Computed values

- amorphous HfO2 with 6.7 OH per nm², (cyclopentadienyl)indium adsorbed on a full inhibitor layer of (dimethylamino)trimethylsilane (bound by SiMe3(NMe2) + H* → SiC3H9* + C2H7N; 2.5 per nm²), less one molecule per cell,, 1.19 nm² cell: rev-vdW-DF2//r2SCAN+rVV10 (remark: not checked against measurements; one patch of a glass that a learned potential made) molecular adsorption energy (negative if bound) -0.61 eV
- bare Ru(10-10) versus methylated amorphous SiO2 (a model of SiOCH), with 2.8 Si-CH3 and 1.4 OH per nm², initial uptake of bis(ethylcyclopentadienyl)ruthenium with no inhibitor, precursor at 10 Pa: transition-state theory on r2SCAN+rVV10 (no better than guessing on published processes) (remark: this method missed its lab check on sticking probabilities; first steps on ideal surfaces, not a film's selectivity; one patch of a glass that a learned potential made; the slab may have a lower form; this approach missed its lab check on selectivity; uptake on Ru(10-10) may be too high; uptake on SiOCH may be too high) log10 of the uptake rate on Ru(10-10) over that on SiOCH (250 °C) 18.6, log10 of the uptake rate on Ru(10-10) over that on SiOCH (350 °C) 15.6
- bare W(110) surface, reaction Ta(NMe2)5 → Ta(NMe2)4* + NMe2* (Ta(NMe2)5 = pentakis(dimethylamido)tantalum) at a full inhibitor layer of butanethiol (bound by BuSH → C4H9S* + ½ H2; 6.1 per nm²), supercell area of 1.48 nm²: r2SCAN+rVV10 (remark: not checked against measurements; a surface atom is drawn up, over an unknown barrier; from a constrained structure, not a true saddle; its electronic state is in doubt) transition-state energy (relative to the separated reactants) 10.21 eV, activation barrier (from the adsorbed state) 10.76 eV, shift of the transition-state energy by the inhibitor (inhibited less uninhibited surface, each at its best site) 12.76 eV
- H-terminated Ru(0001) with one H atom in every fcc hollow, RuO4 adsorbed, supercell area of 1.01 nm²: optB88-vdW//r2SCAN+rVV10 (remark: not checked against measurements; a lower, reacted state exists; includes a rearrangement of the surface) molecular adsorption energy (negative if bound) -0.80 eV
- non-crystalline RuO2 skin on Ru(0001) carrying 3.8 OH groups per nm² (native oxide of ruthenium, modelled), bis(cyclopentadienyl)cobalt adsorbed, supercell area of 1.57 nm²: RPBE//r2SCAN+rVV10 (remark: not checked against measurements; crowded by its periodic images; its electronic state is in doubt; one patch of a glass that a learned potential made; the adsorbed molecule is an ion) molecular adsorption energy (negative if bound) -0.78 eV
- TiN (100), bare, reaction Mo(cht)(CO)3 → Mo(cht)(CO)2* + CO* (and then CO leaves to the gas; Mo(cht)(CO)3 = tricarbonyl(cycloheptatriene)molybdenum) at a full inhibitor layer of ethanol (bound by EtOH → C2H5O* + ½ H2; 6.7 per nm²), 1.78 nm² supercell, gas pressure 10 Pa: transition-state theory on rev-vdW-DF2//r2SCAN+rVV10 (remark: not checked against measurements; a higher saddle may lie on the way; from a constrained structure, not a true saddle; its electronic state is in doubt; with estimated vibrations) Arrhenius activation energy of the reaction from the adsorbed state (250 °C) 2.40 eV, log10 of the rate constant of the reaction from the adsorbed state in s⁻¹ (250 °C) -12.3
- bare Cu(111) surface, tris(dimethylamino)silane adsorbed on a full inhibitor layer of aniline (bound by aniline → C6H6N* + ½ H2; 5.4 per nm²), supercell area of 1.48 nm²: r2SCAN+rVV10 (remark: not checked against measurements) molecular adsorption energy (negative if bound) -0.44 eV
- amorphous Al2O3 surface bearing 7.2 OH groups per nm², MoCl5 adsorbed on a full inhibitor layer of FC6H4NH2 (bound by FC6H4NH2 + OH* → C6H5NF* + H2O; 3.6 per nm²), supercell area of 1.11 nm²: transition-state theory on rev-vdW-DF2//r2SCAN+rVV10 (remark: not checked against measurements; one patch of a glass that a learned potential made; the adsorbed precursor is ionized, so this holds only at about one per cell; the slab has a lower form; with estimated vibrations) Arrhenius activation energy of molecular desorption (400 °C) 0.50 eV, log10 of the rate constant of molecular desorption in s⁻¹ (250 °C) 11.7, log10 of the rate constant of molecular desorption in s⁻¹ (400 °C) 12.8
- Si(100)-(2×1), with one NH2 and one H on each dimer, and every NH2 on the same side of the row, reaction Si-H* + Ru(dmbd)(CO)3 → Si-Ru(CO)3(dmbd·H)* (Ru(dmbd)(CO)3 = tricarbonyl(2,3-dimethylbutadiene)ruthenium), 1.18 nm² cell: optB88-vdW//r2SCAN+rVV10 (remark: r2SCAN+rVV10 missed its lab check on barriers; the saddle may be that of another motion) activation barrier (from the adsorbed state) 1.55 eV, transition-state energy (relative to the separated reactants) 0.78 eV
- hydroxylated rutile SnO2(110), with 4.7 terminal OH and 4.7 bridging OH per nm², bis(ethylcyclopentadienyl)ruthenium adsorbed, 1.29 nm² cell: HSE06-D3(BJ)//r2SCAN+rVV10 (remark: not checked against measurements; an electron probably moves on adsorption; sensitive to the slab's thickness) molecular adsorption energy (negative if bound) -0.91 eV
- amorphous SiO2 with 4.1 OH per nm², GaCl3 adsorbed on a full inhibitor layer of (dimethylamino)trimethylsilane (bound by SiMe3(NMe2) + H* → SiC3H9* + C2H7N; 2.8 per nm²), less one molecule per cell,, 1.45 nm² cell: rev-vdW-DF2//r2SCAN+rVV10 (remark: not checked against measurements; one patch of a glass that a learned potential made; the slab has a lower form) molecular adsorption energy (negative if bound) -0.86 eV
- bare C54-TiSi2(001), H2O adsorbed on a full inhibitor layer of butanal (bound by butanal → C4H7O* + H*; 3.8 per nm²), 1.57 nm² cell: RPBE//r2SCAN+rVV10 (remark: r2SCAN+rVV10 missed its lab check on layers' densities and losses; the slab has a lower form) molecular adsorption energy (negative if bound) -0.08 eV
- bare Co(0001) surface, reaction HfCp2Cl2 → Hf(C5H5)2Cl* + Cl* (HfCp2Cl2 = dichlorobis(cyclopentadienyl)hafnium), 0.84 nm² supercell, gas pressure 10 Pa: transition-state theory on optB88-vdW//r2SCAN+rVV10 (remark: r2SCAN+rVV10 missed its lab check on sticking probabilities; a higher saddle may lie on the way; crowded by its periodic images; the adsorbed molecule has a nearly broken bond) log10 of the rate constant of the reaction from the adsorbed state in s⁻¹ (250 °C) 10.8
- β-Si3N4(0001) with 6.0 Cl and 6.0 NH per nm², (cyclopentadienyl)tris(dimethylamido)hafnium adsorbed, 1.50 nm² cell, gas at 10 Pa: transition-state theory on optB88-vdW//r2SCAN+rVV10 (remark: not checked against measurements) log10 of the equilibrium fractional coverage by the intact molecule, ignoring reactions (250 °C) -8.1
- bare Rh(111), reaction [C4H9S]* + MoCl5 → Cl* + [C4H9S]MoCl4 at a full inhibitor layer of butanethiol (bound by BuSH → C4H9S* + ½ H2; 7.0 per nm²), 0.99 nm² cell: r2SCAN+rVV10 (remark: not checked against measurements; a surface atom is drawn up, over an unknown barrier; an inhibitor lifts off the surface, over an unknown barrier; from a constrained structure, not a true saddle; r2SCAN+rVV10's magnetism here may be an artefact) transition-state energy (relative to the separated reactants) 2.83 eV
- bare Mo(110) surface, reaction [C4H9O3P]H* + MoF6 → [C4H9O3P]MoF5* + HF at a full inhibitor layer of butylphosphonic acid (bound by BuPO3H2 → PC4H10O3* + ½ H2; 5.9 per nm²), less one molecule per cell,, 1.54 nm² supercell, gas pressure 10 Pa: transition-state theory on rev-vdW-DF2//r2SCAN+rVV10 (remark: not checked against measurements; each molecule is taken to wait as the bound ion; from a constrained structure, not a true saddle; the reference layer relaxed to a lower form; the top may be a constrained point on the way into the layer; with estimated vibrations) log10 of the reaction probability per collision (400 °C) -3.9